Simulation summary

formula, symmetry, system, method, remark, calculated band gap [eV]
CuInSn, P42/mmc, "(101) surface, 10.9 Å film", HSE12, -, 0.00
tetragonal KLaNaNbO5, P4/nmm, "(100) slab, 8.6 Å film", MS0, -, 3.29
orthorhombic ordered Ta0.75Nb0.25Pt3, Fmm2, -, DFT (PBEsol), -, 0.00
monoclinic Ba2Bi4Mg2Sc, C2/m, "(001) slab, 7.2 Å film", r2SCAN+SOC, -, 0.00
monoclinic O6SnTa2, C2/m, "(110) slab, 7.1 Å film", HISS+SOC, "doubtful: the cells may differ in a second way, such as a distortion that only some of them made, so their differences needn't come from the stated change", 4.24
monoclinic AuCsSe3, C2/c, "(001) slab, 10.6 Å film", HISS, -, 2.78
ScIn3GaN5, Imm2, -, r2SCAN+D3(BJ)-ATM, -, 0.70
orthorhombic IrPTe, Pca21, -, DFT-LDA, -, 0.78
orthorhombic ReS4W, Pmmn, "sheet, 2 layers", vdW-DF-cx, -, 0.00
monoclinic ordered ScInTe0.75Se1.25, Cm, -, HSE06 hybrid DFT, -, 1.03
NbMoCo4, P-3m1, "(10-10) surface, 8.1 Å film", HSEsol, -, 0.00
Rh8Cu, I4/mmm, "(110) surface, 22.6 Å film", r2SCAN+SOC, -, 0.00